Calculated properties

AgGaPH [P3m1]; r2SCAN meta-GGA (remark: without LO-TO splitting); highest optical phonon frequency at Γ 1414 cm⁻¹
Ge7Pb4Sn [P3m1, #156]; r2SCAN meta-GGA (remark: without LO-TO splitting); highest optical phonon frequency at Γ 242 cm⁻¹
AgCu2SbTe4 [I-42m, #121], (110) in-plane biaxial strain of -1.5%; DFT (PBEsol) (remark: without LO-TO splitting); highest optical phonon frequency at Γ 193 cm⁻¹
NiO6SSr [P312, #149]; r2SCAN meta-GGA (remark: without LO-TO splitting); highest optical phonon frequency at Γ 778 cm⁻¹
AlP [P4_2/mnm, #136], lattice fixed to that of AlAs; DFT-LDA (remark: without LO-TO splitting); highest optical phonon frequency at Γ 400 cm⁻¹
Mn [R-3m], +2% biaxial strain in the (0001) plane, other dimensions held; r2SCAN meta-GGA (remark: without LO-TO splitting); highest optical phonon frequency at Γ 271 cm⁻¹
AuBiCa2 [Fm-3m, #225], (001) in-plane biaxial strain of -2.25%; DFT-LDA (remark: without LO-TO splitting); highest optical phonon frequency at Γ 195 cm⁻¹
CuFe2IO6 [R3]; DFT (PBEsol) (remark: without LO-TO splitting); highest optical phonon frequency at Γ 566 cm⁻¹